We ran PBEsol on the (11-20) surface of YScAlN3 (space group P3m1) (6.3 Å film) (remark: doubtful: it includes the strain energy of another functional's geometry) and found that its E_surf is 2.13 J m⁻².

When the cubic barium yttrium tantalate (110) surface (slab thickness = 6.0 Å) is calculated with PBE, the E_surf is 1.19 J m⁻².

When the wurtzite cadmium telluride (10-10) surface (slab thickness = 4.0 Å) is calculated with LDA (remark: doubtful: it includes the strain energy of another functional's geometry), the E_surf is 0.29 J m⁻².

We ran LDA on the CaGaAl2As (11-20) surface (space group P3m1, No. 156) (slab thickness = 4.2 Å) (remark: doubtful: it includes the strain energy of another functional's geometry) and found that its E_surf is 0.83 J m⁻².

When the MgPbO2 (100) surface (space group P4/nmm, No. 129) (slab thickness = 9.6 Å) is calculated with PBE, the E_surf is 0.50 J m⁻².

We ran PBEsol on the HfVSi (100) surface (space group P4/nmm, No. 129) (slab thickness = 5.4 Å) and found that its E_surf is 2.81 J m⁻².

We ran LDA on the Pd6Ge2Si (10-10) surface (space group P-62m, No. 189) (slab thickness = 17.4 Å) (remark: doubtful: it includes the strain energy of another functional's geometry) and found that its E_surf is 1.64 J m⁻².

When the palladium ditelluride (001) surface (space group Pa-3, No. 205) (slab thickness = 13.5 Å) is calculated with r2SCAN (remark: doubtful: it includes the strain energy of another functional's geometry), the E_surf is 0.26 J m⁻².

We ran PBEsol on the TiVO4 (100) surface (space group P-421m, No. 113) (slab thickness = 6.8 Å) and found that its E_surf is 0.79 J m⁻².

When the NiPt (11-20) surface (space group R-3m, No. 166) (slab thickness = 9.3 Å) is calculated with PBEsol (remark: doubtful: it includes the strain energy of another functional's geometry), the E_surf is 2.71 J m⁻².

We ran PBEsol on the Ni3Al4 (001) surface (space group C2/m, No. 12) (slab thickness = 4.5 Å) and found that its E_surf is 1.65 J m⁻².

We ran r2SCAN on the gallium niobate (100) surface (space group C2/m, No. 12) (slab thickness = 11.9 Å) (remark: doubtful: it includes the strain energy of another functional's geometry) and found that its E_surf is 1.34 J m⁻².

We ran SevenNet-0 (machine-learned potential) on the (100) surface of Mg2Ti3O8 (space group C2/m) (14.6 Å film) and found that its E_surf is 0.75 J m⁻².

We ran PBE on the ε-tricopper antimonide (100) surface (space group Pmmn, No. 59) (slab thickness = 4.3 Å) and found that its E_surf is 0.77 J m⁻².

We ran PBE on the In3P2Sb (100) surface (space group I-4m2, No. 119) (slab thickness = 8.6 Å) (remark: doubtful: it includes the strain energy of another functional's geometry) and found that its E_surf is 0.44 J m⁻².

We ran MEAM (force field) on the FeCoNi (110) surface (space group I4mm, No. 107) (slab thickness = 6.9 Å) and found that its E_surf is 2.10 J m⁻².

We ran WC on the L12 Ni3Fe (111) surface (slab thickness = 8.2 Å) (remark: doubtful: it includes the strain energy of another functional's geometry) and found that its E_surf is 2.35 J m⁻².

When the (010) surface of Cd5HgSe3Te3 (space group Cm) (20.0 Å film) is calculated with PBE (remark: doubtful: it includes the strain energy of another functional's geometry), the E_surf is 0.19 J m⁻².

We ran PET-MAD-S 1.6 (machine-learned potential) on the RhCuAl2 (010) surface (space group C2/m, No. 12) (slab thickness = 8.6 Å) and found that its E_surf is 1.80 J m⁻².

When the BaFe2P2 (101) surface (space group I4/mmm, No. 139) (slab thickness = 7.2 Å) is calculated with SevenNet-l3i5 (machine-learned potential), the E_surf is 1.00 J m⁻².

We ran PBE+U on the rutile vanadium dioxide (001) surface (space group P42/mnm, No. 136) (slab thickness = 7.1 Å) (remark: doubtful: it includes the strain energy of another functional's geometry) and found that its E_surf is 0.91 J m⁻².

We ran PET-MAD-S 1.6 (machine-learned potential) on the (110) surface of TaVRu2 (space group P4/mmm) (8.3 Å film) and found that its E_surf is 2.84 J m⁻².

When the (100) surface of Sc2InN3 (space group C2/m) (4.8 Å film) is calculated with PET-MAD-S 1.6 (machine-learned potential), the E_surf is 2.57 J m⁻².

We ran SevenNet-0 (machine-learned potential) on the K3PtO2 (100) surface (space group P42/mnm, No. 136) (slab thickness = 9.4 Å) and found that its E_surf is 0.35 J m⁻².

When the wurtzite indium arsenide (10-10) surface (slab thickness = 7.5 Å) is calculated with SevenNet-l3i5 (machine-learned potential), the E_surf is 0.41 J m⁻². Experiment gives InAs (F-43m) a surface energy of 0.43 J/m² (single crystal, (110) face, indentation).

We ran PBEsol on the cesium strontium chloride (110) surface (space group Cmcm, No. 63) (slab thickness = 8.3 Å) and found that its E_surf is 0.27 J m⁻².

When the Cd3S2Se (100) surface (space group Imm2, No. 44) (slab thickness = 8.4 Å) is calculated with LDA (remark: doubtful: it includes the strain energy of another functional's geometry), the E_surf is 0.47 J m⁻².

We ran rSCAN on the Mg3Au (0001) surface (space group P63/mmc, No. 194) (slab thickness = 17.1 Å) (remark: doubtful: it includes the strain energy of another functional's geometry) and found that its E_surf is 0.93 J m⁻².

We ran r2SCAN on the delta′-dititanium nitride (001) surface (slab thickness = 4.4 Å) (remark: doubtful: it includes the strain energy of another functional's geometry) and found that its E_surf is 1.83 J m⁻².

We ran MACE-MPA-0 (machine-learned potential) on the Cu2Al3 (10-11) surface (space group R-3m, No. 166) (slab thickness = 7.3 Å) and found that its E_surf is 0.97 J m⁻².

When the Nb2WCrN2 (110) surface (space group P4mm, No. 99) (slab thickness = 4.3 Å) is calculated with PBE (remark: doubtful), the E_surf is 2.12 J m⁻².

We ran PBE on the In2AlAsSb2 (11-20) surface (space group P3m1, No. 156) (slab thickness = 9.0 Å) and found that its E_surf is 0.40 J m⁻².